At the r2SCAN meta-GGA level, WC-type ruthenium monoboride shows a net magnetization of 0.00 μB/atom.
At the DFT (PBEsol) level, CdBeS2 in Pna21 shows a net magnetization of 0.00 μB/atom.